DFT results

DFT (r2SCAN) predicts that tetragonal AgNbZr in P4/nmm has a volume per atom of 19.2 Å³ per atom.
r²SCAN+U+rVV10 gives RbWBr6 in C2/c a volume per atom of 30.9 Å³ per atom.
r²SCAN+rVV10 predicts that rhombohedral Al2InCsCl8 in R-3 has a volume per atom of 30.0 Å³ per atom.
DFT (r2SCAN) predicts that hexagonal AlAuHf4N2 in P-6m2 has an absorption cross section per unit volume of a small sphere in water from 400 to 700 nm of 15 μm²/μm³ and an absorption cross section per unit volume of a small sphere in water from 700 to 1350 nm of 4.1 μm²/μm³.
DFT (r2SCAN) gives trigonal NbBiBaO6 in P-31c a conduction-band density-of-states effective mass of 1.3 m_0, a conduction-band effective DOS at 300 K of 3.5e+19 per cm³, an energy separation between the two lowest conduction bands of 0.00 eV, a hole effective mass mh* of 9.5 m_0, an effective hole mass for density of states calculations of 16 m_0 and a valence band effective density of states Nv at 300 K of 1.5e+21 per cm³.
DFT (r2SCAN) gives orthorhombic PdZrP in Pnma a Zr-4d N(EF) per eV per Zr atom of 0.85, a Pd-4d N(EF) per eV per Pd atom of 0.25 and a P-3p N(EF) per eV per P atom of 0.14.
DFT (r2SCAN) gives Ni5CuGe2 in Pbam a volume per atom of 11.2 Å³ per atom.
r²SCAN+U gives orthorhombic Cr5O12 in Pbcn a ΔE to next VB (same spin) of 0.00 eV.
r²SCAN+rVV10 predicts that triclinic C32H26CoF6N4O6 in P-1 has a magnetisation μ0M of 0.048 T.
DFT (r2SCAN) predicts that orthorhombic MnMgP in Pnma has a plasma energy ħω_p of 2.31 eV, a vF,rms of 3.10 ×10⁵ m/s, a product of resistivity and mean free path of 30.7 ×10⁻¹⁶ Ω m², an ωp,min of 1.77 eV, a Drude plasma energy (maximum over directions) of 2.77 eV and a resistivity–mean free path product along the best axis of 23.9 ×10⁻¹⁶ Ω m².
DFT (r2SCAN) gives LaY2In in P4/mmm an imaginary part of the interband dielectric function at 0.5 eV of 23, an imaginary part of the interband dielectric function at 0.75 eV of 27, an imaginary part of the interband dielectric function at 1 eV of 29, an imaginary part of the interband dielectric function at 1.25 eV of 28, an imaginary part of the interband dielectric function at 1.5 eV of 27 and an imaginary part of the interband dielectric function at 2 eV of 19.
DFT (r2SCAN) predicts that monoclinic Al2Ga3V4 in C2/m has an average Bader volume of V of 12.8 Å^3, an average Bader volume of Ga of 17.8 Å^3 and an average Bader volume of Al of 12.9 Å^3.
r²SCAN+U predicts that cubic FeMgBa2O6 in Fm-3m has a plasma energy ħω_p of 1.79 eV, a vF,rms of 1.82 ×10⁵ m/s, a product of resistivity and mean free path of 29.8 ×10⁻¹⁶ Ω m² and a transport spin polarization of -100 %.
DFT (r2SCAN) predicts that tetragonal PtNb2Zr2 in I4/mmm has a volume per atom of 19.0 Å³ per atom.
r²SCAN+rVV10 gives monoclinic Tl2NaRbI4 in P2/m an average electron effective mass of 0.46 m_0.
r²SCAN+U+rVV10 shifted to the HSE06 gap predicts that orthorhombic VTl2BrCl5 in Imm2 has a calculated optical absorption onset relative to Eg of 0.60 eV, a direct-transition absorption onset at α = 10 × 10⁴ cm⁻¹ of 2.49 eV, a direct optical absorption coefficient α at λ = 589 nm of 0.40 per μm and an ideal solar cell efficiency for a 0.5 μm thick absorber with direct absorption only of 13.5 %.
r²SCAN+rVV10 gives monoclinic C12H22N2O3S in Pc a number of electrons in occupied 2p states per N atom of 3.7, a DOS-weighted average of E − E_VBM over occupied N 2p states of -6.48 eV, a number of electrons in occupied 3p states per S atom of 1.5 and a DOS-weighted average of E − E_VBM over occupied S 3p states of -7.26 eV.
DFT (r2SCAN) predicts that tetragonal GaIr5V4 in P4/mmm has a Fermi-level density of states of 0.61 per eV per atom.
r²SCAN shifted to the HSE06 gap predicts that rhombohedral W3ZrTl2O12 in R-3m has a direct-transition absorption onset at α = 1 × 10⁴ cm⁻¹ of 4.19 eV, a calculated optical absorption onset relative to Eg of 0.19 eV, a direct-transition absorption onset at α = 10 × 10⁴ cm⁻¹ of 4.56 eV, a direct optical absorption coefficient α at λ = 589 nm of 0.00 per μm and an ideal solar cell efficiency for a 0.5 μm thick absorber with direct absorption only of 0.0 %.
DFT (r2SCAN) gives CaAuSi in Pnma an unscreened Drude plasma energy of 4.19 eV, a lowest unscreened intraband plasma energy over electric-field directions of 3.32 eV, a lowest volume plasmon energy Ep of 13.66 eV, a percentage of solar radiation absorbed by an opaque slab of 49 %, a luminous transmittance T_lum for a 10 nm thin film of 32 % and a width of the hyperbolic frequency range of 0.00 eV.
DFT (r2SCAN) gives hexagonal GaRhMg2 in P63/mmc a shortest Rh–Ga bond length of 2.50 Å and a shortest Mg–Rh bond length of 2.88 Å.
r²SCAN+rVV10 predicts that La5Sn2OSe in P4/mmm has an unscreened Drude plasma energy of 2.33 eV, a lowest unscreened intraband plasma energy over electric-field directions of 1.51 eV, a lowest volume plasmon energy Ep of 9.44 eV, a percentage of solar radiation absorbed by an opaque slab of 55 %, a luminous transmittance T_lum for a 10 nm thin film of 39 % and a width of the hyperbolic frequency range of 0.00 eV.
r²SCAN+rVV10 shifted to the HSE06 gap predicts that tetragonal CmOI in P4/nmm has a long-wavelength limit of the optical refractive index n∞ of 2.19, a high-frequency dielectric constant of 4.81, a refractive index at 589 nm of 2.26, an optical birefringence (λ → ∞) of 0.103, a birefringence at 589 nm of 0.115 and an Abbe number Vd of 26.
DFT (r2SCAN) gives rhombohedral Zn17AgZr in R3m a Fermi-level density of states of 0.23 per eV per atom.